DFT results

We ran r2SCAN+rVV10 on pseudomorphic Ta on Mo(110) (remark: this method missed its lab check on wetting) and found that its differential formation energy per atom of monolayer 1, unstrained bulk metal reference (wetting if negative) is -0.26 eV, its energy change per atom on transferring metal from its unstrained bulk to monolayer 2 is -0.04 eV, its energy change per atom on transferring metal from its unstrained bulk to monolayer 3 is 0.09 eV, its change in surface energy on adding the first monolayer, relative to the bulk metal is -0.60 J/m², its adsorption energy per atom of the first monolayer, free-atom reference (positive = exothermic) is 8.57 eV and its first-monolayer subsurface energy relative to the surface overlayer, per atom (negative if burial is favoured) is -0.02 eV.

When pseudomorphic Ag on monolayer MoS2 is calculated with DFT (PBEsol) (remark: the same calculation in r2SCAN+rVV10 missed its lab check on wetting), the differential formation energy per atom of monolayer 1, unstrained bulk metal reference (wetting if negative) is 0.94 eV, the energy change per atom on transferring metal from its unstrained bulk to monolayer 2 is 0.13 eV, the energy change per atom on transferring metal from its unstrained bulk to monolayer 3 is 0.01 eV, the change in surface energy on adding the first monolayer, relative to the bulk metal is 1.76 J/m² and the adsorption energy per atom of the first monolayer, free-atom reference (positive = exothermic) is 2.15 eV.